PBEsol on r2SCAN geometries gives Ni in solid solution in RuTi [Pm-3m] (element-rich limits at μi = μi(pure element) or where a vacancy formation energy reaches zero, other compounds neglected) (remark: the same calculation in r2SCAN missed its lab check; this route is in doubt) a Q (V_Ru mechanism, equilibrium, Ru-rich, from the most stable site) of 6.96 eV, an activation energy for Ti-vacancy-mediated diffusion at equilibrium under Ru-rich conditions, referenced to the most stable site of 5.06 eV, an activation energy for Ru-vacancy-mediated diffusion at equilibrium under Ti-rich conditions, referenced to the most stable site of 5.09 eV and a Q (V_Ti mechanism, equilibrium, Ti-rich, from the most stable site) of 9.22 eV.